Calculated properties

- extra W atom in OSG (SiCOH) with a methyl group on every Si, charge q = 0, average of all cells: PBEsol on r²SCAN geometries (remark: not checked against measurements; the glass is a bond-switching model; a saddle is unconfirmed; a lower path may be missing; an electronic state is unsure) migration energy barrier to a distance of 10 Å, referenced to the lowest site 4.13 eV
- single interstitial Ru atom in a-Si4O5N2, charge q = 0, average of all cells: DD-PBE0 on r²SCAN geometries (remark: not checked against measurements; a learned potential made the glass; charge or spin leaves the guest in some cells; a lower path may be missing) migration energy barrier to a distance of 10 Å, referenced to the lowest site 2.49 eV
- an extra Li atom in amorphous TiSi2O6, charge +1, mean over cells: DD-PBE0 on r²SCAN geometries (remark: not checked against measurements; a learned potential made the glass) migration energy barrier to a distance of 10 Å, referenced to the lowest site 0.84 eV
- single interstitial Rh atom in a-TiSi2O6, charge q = 0, average of all cells: r²SCAN+rVV10 on r²SCAN geometries (remark: not checked against measurements; a learned potential made the glass) migration energy barrier to a distance of 10 Å, referenced to the lowest site 1.04 eV